Simulation summary

PbLi2Cl4 (I-42d, tetragonal) / DFT-r2SCAN / energy spacing of the two uppermost valence bands: 0.00 eV
RbSbTe2 (R-3m) / r2SCAN+rVV10 / cell volume per atom: 36.8 A^3/atom
Ba2VH6 (Fm-3m) / DFT-r2SCAN / minimum V–H interatomic distance: 1.84 angstrom / minimum Ba–H interatomic distance: 2.87 angstrom
CaWO4·2H2O (C2/c, monoclinic) / r2SCAN+rVV10 / electric field gradient (EFG) V_zz at calcium nuclei: 4.07 ×10²¹ V/m² / η of the EFG at Ca: 0.42 / size of the Ca NMR quadrupolar coupling C_Q: 4.02 MHz / max. NQR freq. (Ca): 0.845 MHz / electric field gradient (EFG) V_zz at tungsten nuclei: -8.74 ×10²¹ V/m² / η of the EFG at W: 0.77
K3HF2 (Immm, orthorhombic) / DFT-r2SCAN / electric field gradient (EFG) V_zz at hydrogen nuclei: 0.021 ×10²¹ V/m² / η of the EFG at H: 0.90 / size of the H NMR quadrupolar coupling C_Q: 0.0015 MHz / max. NQR freq. (H): 0.0014 MHz / electric field gradient (EFG) V_zz at fluorine nuclei: -0.114 ×10²¹ V/m² / η of the EFG at F: 0.98
GaZnPdSc (F-43m, cubic) / DFT-r2SCAN / 4s-projected electron count per Ga site in the occupied bands: 1.3 / Ga 4s-band center vs. E_F (occupied states): -6.93 eV / 4p-projected electron count per Ga site in the occupied bands: 2.7 / Ga 4p-band center vs. E_F (occupied states): -3.17 eV
KAlMo2O8 (P-3m1) / GW (G₀W₀@r2SCAN) / calculated direct gap E_g^dir: 6.80 eV / spectral weight of the quasiparticle peak at the VBM: 0.76 / quasi-particle pole strength at the conduction band bottom: 0.80 / calculated band gap with SOC: 6.80 eV / calculated direct band gap with SOC: 6.80 eV
Mg5Sc4La (P4/mmm, tetragonal) / DFT-r2SCAN / DOS at the Fermi level: 0.91 per eV per atom
Zn7Au2Ag2 (C2/m, monoclinic) / DFT-r2SCAN / spectral reflectance R(λ) at 450 nm: 70 % / spectral reflectance R(λ) at 550 nm: 75 % / spectral reflectance R(λ) at 633 nm: 77 % / spectral reflectance R(λ) at 650 nm: 77 %
AlCo2Mg (P4/mmm, tetragonal) / DFT-r2SCAN (remark: With all its spins parallel, the crystal lies 22 meV per spin above this order in r2SCAN, which is far less than in the model. So its spins don't follow the model, and none of these values can be relied on) / average spin moment per Co atom including induced moments: 1.02 μB
GaFe2O4 (C2/c, monoclinic) / r2SCAN+U / 11 component of the elastic stiffness tensor in Voigt notation: 288 GPa / 12 component of the elastic stiffness tensor in Voigt notation: 154 GPa / 13 component of the elastic stiffness tensor in Voigt notation: 158 GPa / 22 component of the elastic stiffness tensor in Voigt notation: 281 GPa / 23 component of the elastic stiffness tensor in Voigt notation: 151 GPa / 33 component of the elastic stiffness tensor in Voigt notation: 276 GPa
CaMnO3 (P6322) / r2SCAN+U / size of the Mn NMR quadrupolar coupling C_Q: 16.0 MHz / max. NQR freq. (Mn): 4.79 MHz / electric field gradient (EFG) V_zz at oxygen nuclei: -7.69 ×10²¹ V/m² / η of the EFG at O: 0.00 / size of the O NMR quadrupolar coupling C_Q: 4.76 MHz / max. NQR freq. (O): 1.43 MHz
As2Te3O11 (P-1, triclinic) / r2SCAN+rVV10 / 44 component of the elastic stiffness tensor in Voigt notation: 28.4 GPa / 55 component of the elastic stiffness tensor in Voigt notation: 24.6 GPa / 66 component of the elastic stiffness tensor in Voigt notation: 20.3 GPa / 14 component of the elastic stiffness tensor in Voigt notation: 2.9 GPa / 15 component of the elastic stiffness tensor in Voigt notation: -13.2 GPa / 16 component of the elastic stiffness tensor in Voigt notation: -1.4 GPa
Sn4Cu3RhSr2 (P-4m2, tetragonal) / DFT-r2SCAN / density of states at the Fermi level with spin-orbit coupling: 0.45 per eV per atom
Fe2KCsCl8 (C2/m, monoclinic) / r2SCAN+U+rVV10 shifted to the HSE06 gap / refractive index n along [100] at λ = 589 nm: 1.72 / real part of the refractive index for E ∥ b at 589 nm: 1.74 / index of refraction at 589 nm for light polarized perpendicular to the ab-plane: 1.76
CoOs(NH3)6(SCN)6 (P-1) / r2SCAN+rVV10 / 44 component of the elastic stiffness tensor in Voigt notation: 6.7 GPa / 55 component of the elastic stiffness tensor in Voigt notation: 8.6 GPa / 66 component of the elastic stiffness tensor in Voigt notation: 4.5 GPa / 14 component of the elastic stiffness tensor in Voigt notation: -2.2 GPa / 15 component of the elastic stiffness tensor in Voigt notation: 0.8 GPa / 16 component of the elastic stiffness tensor in Voigt notation: -1.0 GPa